{"compound": "TiN(100) surface without adsorbates", "system": "one impact of a neutral 5 eV O atom, 0° (normal) incidence, 1.08 Å from N at the surface top and 1.12 Å from Ti 0.2 Å below the top, 0 K, depth below the topmost host atom, negative for positions above it", "method": "r²SCAN molecular dynamics", "remark": "one trajectory, not a mean", "projectile–nearest-atom separation at 1.1 fs [Å]": 3.01, "projectile–nearest-atom separation at 8.7 fs [Å]": 2.46, "projectile–nearest-atom separation at 15.5 fs [Å]": 1.97, "projectile–nearest-atom separation at 23.1 fs [Å]": 1.38, "projectile–nearest-atom separation at 24.1 fs [Å]": 1.36, "projectile–nearest-atom separation at 34.8 fs [Å]": 1.85}
{"compound": "pristine Si(100) in the p(2×2) asymmetric-dimer structure", "system": "one impact of a neutral 25 eV N atom, 0° off-normal, 0 K slab, initial line of flight 1.79 Å from Si in the top layer and 0.84 Å from Si at z = 1.4 Å, depth z positive into the slab from the outermost host atom", "method": "r²SCAN molecular dynamics", "remark": "one trajectory, not a mean", "projectile–nearest-atom separation at 0.5 fs [Å]": 3.46, "projectile–nearest-atom separation at 3.9 fs [Å]": 2.94, "projectile–nearest-atom separation at 7.3 fs [Å]": 2.46, "projectile–nearest-atom separation at 10.6 fs [Å]": 2.07, "projectile–nearest-atom separation at 13.9 fs [Å]": 1.78, "projectile–nearest-atom separation at 17.1 fs [Å]": 1.49}
{"compound": "fluorinated monoclinic HfO2(-111), with 18.3 F per nm², after adding 6.1 HF per nm²", "system": "one impact of a neutral 50 eV Ar atom, normal impact, in-plane distance from the aim point 1.12 Å for H (depth 2.2 Å) and 0.58 Å for O (depth 2.9 Å), sample at 0 K, depths referenced to the topmost host atom, negative outward", "method": "r²SCAN molecular dynamics", "remark": "one trajectory, not a mean", "projectile–nearest-atom separation at 269.9 fs [Å]": 2.32}
{"compound": "rearranged form of amorphous Si3N4 with F and NH", "system": "one impact of a neutral 25 eV He atom, incident along the normal, aimed at a point 0.1 Å from the highest Si atom, on a line that passes 0.69 Å from F 0.6 Å above the top and 0.10 Å from Si 0.8 Å below the top, slab at 0 K, depths below the host's highest atom, negative above it", "method": "r²SCAN molecular dynamics", "remark": "one trajectory, not a mean; a learned potential made the glass", "projectile–nearest-atom separation at 11 fs [Å]": 1.63, "projectile–nearest-atom separation at 13.3 fs [Å]": 1.40, "projectile–nearest-atom separation at 23.9 fs [Å]": 1.34, "projectile–nearest-atom separation at 36.4 fs [Å]": 2.77, "projectile–nearest-atom separation at 44.9 fs [Å]": 2.61, "projectile–nearest-atom separation at 56.1 fs [Å]": 3.18}